Computed values

We ran transition-state theory on RPBE//r²SCAN+rVV10 on the reaction O-SiH(NMe2)2* + OH → O-SiH(NMe2)(OH)* + NMe2 (ligand's substitution by a radical; following O-H* + SiH(NMe2)3 → O-SiH(NMe2)2* + HNMe2; the grafted Si is bonded to one O of the surface) on (101) face of α-cristobalite (SiO2) bearing 4.9 single silanols (≡Si–OH) per square nanometre (1.63 nm² surface cell) (remark: not checked against measurements; a higher saddle may lie on the way; an electron probably moves, or a bond changes, on adsorption; the surface has already gained unpaired spins) and found that its common logarithm of the rate coefficient in s⁻¹ for reaction from the adsorbed state at T = 100 °C is 10.2, its common logarithm of the rate coefficient in s⁻¹ for reaction from the adsorbed state at T = 200 °C is 10.8, its common logarithm of the rate coefficient in s⁻¹ for reaction from the adsorbed state at T = 300 °C is 11.2 and its common logarithm of the rate coefficient in s⁻¹ for reaction from the adsorbed state at T = 400 °C is 11.5.